Simulation summary

Compound	Space group	Case	Method	Result
Ag2CdSiS2Se2	Fmm2	-	r²SCANh	computed band gap 1.6 eV
orthorhombic Si2CN4	Aea2	-	r²SCAN+D4	static permittivity 6
rhombohedral Li2TlAsI6	R-3	-	LDA (VWN)	computed band gap 1.9 eV
hexagonal WTaCu2	P-6m2	on the lattice of TiTaCu2	optB88-vdW	density of states within about 0.2 eV of the Fermi level 0.725 states/eV per atom; mean Fermi velocity 4.406 10⁵ m/s
rhombohedral ordered Ga0.5In0.5S0.5Se0.5	R3m	-	SevenNet-0 (machine-learned potential)	energy of formation -0.4 eV per atom
tetragonal B5N4As	I-4m2	-	DFT (PBEsol)	bulk modulus 301 GPa
monoclinic NbTeS4	C2/m	-	r²SCAN+D3(BJ)	mean distance from Nb to its 2 nearest neighbours 2.478 Å
cassiterite (SnO2)	-	+3% shear strain between [100] and [001]	r²SCAN+rVV10	energy relative to the unstrained cell 3.429 meV/atom; shear stress 3.042 GPa